DFT results

Formula, Space group, Theory, Volumetric mass density [g/cm^3], E_hull (compound itself excluded from the hull) [meV per atom], Cohesive energy [eV atom⁻¹], Electronic DOS g(EF) [per eV per atom]
Ti3B4N, R-3m, r2SCAN meta-GGA, 4.75, 54, 6.70, 0.34
Ta3Nb3Sn2, Pmm2, r2SCAN meta-GGA, 11.82, 2, 6.37, 1.13